formula	symmetry	case	functional	remark	result
a single Pt adatom on Au(111) under 1.5% of biaxial compression	-	-	r2SCAN+rVV10	not checked against measurements	lowest-barrier direction's hop activation energy 0.124 eV
InP (indium phosphide)	-	interstitial hafnium diffusion, path: the lowest for long-range travel, charge +4	r²SCAN	this method missed its lab check	ΔP_min, lowest principal value of the transition-state elastic dipole tensor less the orientational average of the ground-state one (P > 0 for expansion) -3.6 eV; middle eigenvalue of ΔP = P_saddle − ⟨P_ground state⟩, with ⟨ ⟩ the average over orientations (positive for lattice expansion) 3.3 eV; highest principal value of the activation elastic dipole tensor (saddle point minus orientation-averaged ground state, positive for expansion) 3.3 eV
wurtzite GaN alloyed with Zn and Hf at 16.7% and 16.7% of the cation sites, respectively	-	(0001) film, 0% biaxial strain, Ga32Zn8Hf8N48 SQS cell, homogeneous polarization switching via the h-BN-like structure	HSE06 on r2SCAN+rVV10 geometries	-	calculated band gap (at the transition state) 2.54 eV
amorphous Ga-Zn oxide (Ga:Zn = 2:1)	-	Zn atom (bonded to 4 O; 2.21 Å from the defect) at interstitial H (charge -1; as a hydroxyl; nearest metals Zn at 2.2 Å, Zn at 2.5 Å, Ga at 2.5 Å, Ga at 2.7 Å and Ga at 2.7 Å)	r²SCAN	not checked against measurements; a learned potential made the glass; the structure isn't a minimum in HSE06; metals trap two of the electrons; includes a lasting rearrangement of the glass; without the cell's charged background, about 0.2 eV higher per unit of positive charge; with the core hole its sign may differ	initial-state Zn 1s binding energy relative to the average for zinc in the defect-free film 0.29 eV; initial-state chemical shift of the Zn 1s XPS binding energy from the same atom's defect-free value 0.39 eV
hexagonal La2O3(0001), initially bare, with 7.5 O per nm² each replaced by 2 Cl	-	reaction O(surface) + 2 HCl(g) → 2 Cl(surface) + H2O(g), surface unit cell of 1.20 nm²	HSE06//r2SCAN+rVV10	not checked against measurements; a rebuilt layer, which a real surface needn't reach	coverage-averaged reaction energy, 0 → this coverage -2.75 eV; avg. reaction energy, initial coverage 5.8 nm⁻², final coverage as stated -2.21 eV
diamond cubic Si	Fd-3m	As on Si's site next to Se on Si's site, charge 0, spin 1/2, about C3v symmetry, nucleus: Si with 4 Si at 2.36 Å, 5.81 Å from the atom with the most spin, mean of 6 alike	r2SCAN on HSE06 geometries	probably depends on the cell's size; the isotropic part lacks core polarization	isotropic hyperfine interaction with the ²⁹Si nucleus -19.5 MHz; silicon-29 dipolar hyperfine coupling constant (A∥ − A_iso)/2 -0.51 MHz
amorphous oxide of In and Zn in the atomic ratio 1:5	-	Zn atom (bonded to 3 O; to 4 O without the defect; 1.78 Å from the defect) at an O vacancy (charge 0; the missing O was bonded to 4 Zn; nearest metals Zn at 1.6 Å, Zn at 1.8 Å, Zn at 1.8 Å, Zn at 2.2 Å and Zn at 2.7 Å)	r²SCAN	not checked against measurements; a learned potential made the glass; it may ionize in a larger cell; with the core hole its sign may differ	initial-state Zn 1s binding energy relative to the average for zinc in the defect-free film 0.74 eV; initial-state chemical shift of the Zn 1s XPS binding energy from the same atom's defect-free value 0.73 eV
GaP (gallium phosphide)	-	rhodium replacing gallium (Rh_Ga), total spin moment of 2 μB in the 0 charge state and 3 μB in the -1 charge state, with a metastable structure in the 0 charge state	HISS	such values missed their lab check	classical (Franck-Condon) emission energy for radiative electron capture at charge 0 1.37 eV; vertical excitation energy from the defect level to the CBM, initial charge state -1 1.81 eV; vertical emission energy for recombination of a valence band hole with the defect in charge state -1 0.74 eV; vertical absorption energy for exciting a valence band electron to the defect at charge 0 1.17 eV